{"formula": "InAsS3", "sg": "Cmc2_1", "xc": "a fit to the RPA's screening (on r²SCAN's bands)", "range-separation parameter μ [Å⁻¹]": 1.26}